DFT results

PBEsol ΔSCF on r²SCAN+rVV10 geometries predicts that a surface Ru atom (bonded to H and 9 Ru; level with the adsorbate-free surface's top heavy atom) beside reacted SiMe3(OEt) (split into C4H11OSi (on Ru) and CH3 (on Ru)) on bare Ru(0001) (coverage 0.99 per nm²) (remark: its lab check passed, but had no case like this; other products may be lower) has a core-level Ru 3d5/2 binding energy (from the Fermi level, calibrated to one measured line) of 279.72 eV and a core-level Ru 3d5/2 binding-energy shift (relative to the substrate's own line) of -0.27 eV.